Computed values

With r²SCAN+rVV10, we obtain for tetragonal LaCo2As3 (I4/mmm, no. 139) (remark: the magnetic order is undecided) a maximum local moment m_max of 0.94 μ_B, a spontaneous magnetization of 0.00 T, a modulus of the electron spin polarization P(E_F) of 0.00 % and an energy advantage of parallel spin alignment over the best alternative arrangement of -3 meV per magnetic atom.
Calculations on a (114) slab of tetragonal ScBN2 (I-42d, no. 122) with r2SCAN yield an E_surf of 0.83 J/m².
Calculations on orthorhombic Ca2CoO4 (Fddd, no. 70) with r2SCAN yield a heat of formation of -2.31 eV per atom.
With r2SCAN, we obtain for orthorhombic Hf3TiN5 (Cmc21, no. 36) a density ρ of 10.60 g/cm3, a formation energy with respect to competing phases of 40 meV per atom, a cohesive energy of 7.15 eV per atom and a total density of states (TDOS) at E_F of 0.13 per eV per atom.